Computed values

In5PAs3Sb (R3m) by PET-MAD-S 1.6 (machine-learned potential) -> elastic constant C44 21.61 GPa, Poisson's ratio (Hill average) 0.306, Vickers hardness (empirical estimate) 3.658 GPa, longitudinal speed of sound in a polycrystal 3.989 km/s, transverse speed of sound in a polycrystal 2.111 km/s, elastic Debye temperature 228.5 K
NiCoGe2Si2 (R3m) by PET-OMat-S (machine-learned potential) -> elastic constant C44 36.78 GPa, Poisson's ratio (Hill average) 0.379, longitudinal speed of sound in a polycrystal 5.453 km/s, transverse speed of sound in a polycrystal 2.409 km/s, elastic Debye temperature 334.7 K
ordered Sc0.6In0.4N (R-3m) by SevenNet-0 (machine-learned potential) -> elastic constant C44 70.96 GPa, Poisson's ratio (Hill average) 0.298, longitudinal speed of sound in a polycrystal 6.815 km/s, transverse speed of sound in a polycrystal 3.655 km/s, elastic Debye temperature 531.0 K
ordered In0.6Ga0.4 (I4/mmm) by PET-OMat-S (machine-learned potential) -> elastic constant C44 8.52 GPa